Simulation summary

## C15 YIr2 (Fd-3m), -0.5% biaxial strain in the (001) plane
DFT-PBEsol results
mean density of states in a window of roughly ±0.2 eV centred on EF: 0.589 states/eV per atom
energy difference ΔE with respect to the unstrained lattice: 0.912 meV/atom
mean in-plane stress σ∥ (positive = tensile): -1.602 GPa

## Pt7Rh (Amm2), on the lattice of Ru7Rh
SCAN results
mean density of states in a window of roughly ±0.2 eV centred on EF: 1.729 states/eV per atom

## W2IrNi (Pmmm)
DFT-PBE results
mean density of states in a window of roughly ±0.2 eV centred on EF: 0.690 states/eV per atom
mean Fermi speed: 4.012 10⁵ m/s
G_VRH: 133.3 GPa
Hill Young's modulus EH: 348.1 GPa
orientationally averaged unscreened plasma frequency: 5.409 eV
direction-averaged ρλ: 9.470 10⁻¹⁶ Ω m²

## YNbCS (R3m, #160)
DFT-PBEsol results
mean density of states in a window of roughly ±0.2 eV centred on EF: 0.273 states/eV per atom
mean Fermi speed: 3.445 10⁵ m/s